When a Ga atom (bonded to 4 O; 3.98 Å from the defect) at interstitial H (charge -1; as H on metal; nearest metals Zn at 1.7 Å, In at 2.2 Å, In at 2.2 Å, Ga at 2.9 Å and In at 3.3 Å) in underdense amorphous InGaZnO4 of density 4.75 g/cm³ is calculated with r²SCAN (remark: such values missed their lab check; a learned potential made the glass; usually not the lowest form at this charge; includes a lasting rearrangement of the glass), the quadrupole coupling C_Q of ⁷¹Ga is 22.2 MHz and the field-gradient asymmetry η is 0.48.

We ran r²SCAN on a Ga atom (bonded to 5 O at 1.86 to 2.28 Å) in amorphous oxide with a metal composition of In:Ga:Zn = 1:2:1 (defect-free quenched configuration #1) (remark: such values missed their lab check; a learned potential made the glass) and found that its quadrupole coupling C_Q of ⁷¹Ga is -12.8 MHz and its field-gradient asymmetry η is 0.65.

We ran LAK on r2SCAN geometries on a Ga atom (bonded to 4 O; 2.44 Å from the defect) at interstitial H (charge +1; as a hydroxyl; nearest metals Ga at 2.4 Å, Ga at 2.4 Å, Ga at 2.7 Å, Ga at 2.7 Å and Ga at 2.7 Å) in amorphous Ga2O3 (remark: such values missed their lab check; a learned potential made the glass; the sign means little, as η is near 1) and found that its quadrupole coupling C_Q of ⁷¹Ga is -9.5 MHz.

When a Ga atom (bonded to 5 O; 3.00 Å from the defect) at an O vacancy (charge +2; the missing O was bonded to 2 In and 1 Ga; nearest metals In at 2.1 Å, In at 2.7 Å, Ga at 3.0 Å, Ga at 3.1 Å and Ga at 3.2 Å) in amorphous indium gallium oxide with an atomic In:Ga ratio of 1:1 is calculated with LAK on r2SCAN geometries (remark: such values missed their lab check; a learned potential made the glass; includes a lasting rearrangement of the glass), the quadrupole coupling C_Q of ⁷¹Ga is 16.2 MHz.

When a Ga atom (bonded to 4 O; 3.52 Å from the defect) at an O vacancy holding one H (charge +1; as H on metal; the missing O was bonded to 1 In and 2 Ga; nearest metals Ga at 1.7 Å, In at 2.2 Å, Ga at 2.4 Å, Ga at 2.7 Å and Ga at 3.5 Å) in amorphous indium gallium oxide with an atomic In:Ga ratio of 3:1 is calculated with LAK on r2SCAN geometries (remark: such values missed their lab check; a learned potential made the glass), the quadrupole coupling C_Q of ⁷¹Ga is -13.8 MHz.

We ran LAK on r2SCAN geometries on a Ga atom (with a share of the trapped electrons; neighbours O at 1.85 and 1.92 Å; H at 1.63 Å; nearest metal Ga at 2.48 Å; 1.35 Å from the defect) at an O vacancy holding one H (charge -1; as H on metal; the missing O was bonded to 3 Ga; nearest metals Ga at 1.3 Å, Ga at 2.0 Å, Ga at 2.4 Å, Ga at 3.0 Å and Ga at 3.5 Å) in amorphous gallium zinc oxide with an atomic Ga:Zn ratio of 5:1 (remark: such values missed their lab check; a learned potential made the glass; metals trap two of the electrons, and in HSE06 such forms are almost never as stable as charge +1; the sign means little, as η is near 1) and found that its quadrupole coupling C_Q of ⁷¹Ga is 17.6 MHz and its field-gradient asymmetry η is 0.94.

We ran HSE06 on r2SCAN geometries on a Ga atom (bonded to 4 O; 3.60 Å from the defect) at an O vacancy holding two H (charge 0; as two H on metals; the missing O was bonded to 2 In and 1 Ga; nearest metals In at 1.8 Å, Ga at 1.8 Å, In at 2.3 Å, Ga at 3.1 Å and Ga at 3.2 Å) in amorphous oxide with a metal composition of In:Ga:Zn = 1:3:2 (remark: such values missed their lab check; a learned potential made the glass) and found that its quadrupole coupling C_Q of ⁷¹Ga is -16.4 MHz.

When a Ga atom (bonded to 4 O; 3.74 Å from the defect) at an O vacancy holding one H (charge -1; as H on metal; the missing O was bonded to 2 Ga and 2 Zn; nearest metals Ga at 1.1 Å, Ga at 1.7 Å, Zn at 2.5 Å, Ga at 3.2 Å and Zn at 3.4 Å) in amorphous gallium zinc oxide with an atomic Ga:Zn ratio of 2:1 is calculated with HSE06 on r2SCAN geometries (remark: such values missed their lab check; a learned potential made the glass; metals trap two of the electrons, and in HSE06 such forms are almost never as stable as charge +1; includes a lasting rearrangement of the glass), the quadrupole coupling C_Q of ⁷¹Ga is -19.6 MHz.